Computed values

Task: estimate the optB88-vdW//rev-vdW-DF2 result for the reaction Mo(acac)3* → Mo(acac)2* + acac* on Mo(110) precovered with 3.4 C2H5 per nm² (1.75 nm² cell, acac: acetylacetonate) (remark: the same calculation in rev-vdW-DF2 missed its lab check on clean surfaces' barriers).
Answer: activation energy (Ea) relative to the adsorbed reactant state 0.12 eV and saddle-point energy with respect to the gaseous reactant -3.82 eV

Task: estimate the RPBE//rev-vdW-DF2 result for (CH3)2NNH2(ads) → CH3N(CH2)NH2(ads) + H(ads) on Rh(111) at a F precoverage of 9.9 nm⁻² (1.01 nm² of surface per periodic cell).
Answer: activation energy (Ea) relative to the adsorbed reactant state 0.61 eV and ΔΔE_TS (covered − clean, each vs. gas phase) -1.75 eV

Q: What does RPBE//rev-vdW-DF2 give for CH3(ad) → CH2(ad) + H(ad) on NiSi(111) (Ni/Si-terminated) with CH3 precoverage 5.2 nm⁻² (1.16 nm² of surface per periodic cell)?
A: The activation energy (Ea) relative to the adsorbed reactant state is 0.85 eV and the ΔΔE_TS (covered − clean, each vs. gas phase) is 0.72 eV.

Task: estimate the RPBE//rev-vdW-DF2 result for the reaction CH3OH* → CH3O* + H* on Ru(0001) precovered with 2.9 TMM per nm² (1.02 nm² cell, tmm: trimethylenemethane).
Answer: activation energy (Ea) relative to the adsorbed reactant state 1.73 eV, transition-state energy relative to the separately adsorbed products 1.19 eV and saddle-point energy with respect to the gaseous reactant 1.78 eV

Q: What does r2SCAN+rVV10//rev-vdW-DF2 give for the reaction Al(dmap)Cl2* → Al(dmap)Cl* + Cl* on Al/Cu-terminated θ-CuAl2(101) (dmap: 1-dimethylamino-2-propoxide) (remark: the same calculation in rev-vdW-DF2 missed its lab check)?
A: The activation energy (Ea) relative to the adsorbed reactant state is 0.39 eV and the saddle-point energy with respect to the gaseous reactant is -1.55 eV.

Q: What does r2SCAN+rVV10//rev-vdW-DF2 give for the reaction CHNC* → CH* + CN* on Co/Si-terminated CoSi2(110) (remark: the same calculation in rev-vdW-DF2 missed its lab check)?
A: The activation energy (Ea) relative to the adsorbed reactant state is 1.26 eV.

Task: estimate the optB88-vdW//rev-vdW-DF2 result for IrCl(CO)3(ads) → Ir(CO)3(ads) + Cl(ads) on Ir(111) at a Si precoverage of 7.8 nm⁻² (1.03 nm² of surface per periodic cell) (remark: the same calculation in rev-vdW-DF2 missed its lab check on clean surfaces' barriers; a bond is so stretched that an adsorbate may be little more than its pieces; it may split as it lands; the surface itself rearranges).
Answer: activation energy (Ea) relative to the adsorbed reactant state 0.01 eV

Task: estimate the RPBE//rev-vdW-DF2 result for the surface reaction CH3CCH_ads → CH2CCH_ads + H_ads on RuAl(110), Al/Ru termination.
Answer: activation energy (Ea) relative to the adsorbed reactant state 0.94 eV and saddle-point energy with respect to the gaseous reactant -1.16 eV

Task: estimate the RPBE//rev-vdW-DF2 result for AlH2(N(CH3)2)* decomposition to AlH2* and N(CH3)2* on the aluminum-terminated (100) surface of NiAl.
Answer: activation energy (Ea) relative to the adsorbed reactant state 0.85 eV and saddle-point energy with respect to the gaseous reactant -1.20 eV

Q: What does r2SCAN+rVV10//rev-vdW-DF2 give for the reaction Ti(CH2)(CH3)Cp2* → Ti(CH3)Cp2* + CH2* on Si/Ti-terminated Ti5Si3(0001) (remark: the same calculation in rev-vdW-DF2 missed its lab check; a bond is so stretched that an adsorbate may be little more than its pieces; run without spin, with rev-vdW-DF2's change with spin added; the program warned about an electronic state; an adsorbate's ring lies on the surface, and has nearly left its metal; the barrier may be far too high, as the path may not begin at the reactant's lowest pose)?
A: The activation energy (Ea) relative to the adsorbed reactant state is 0.95 eV.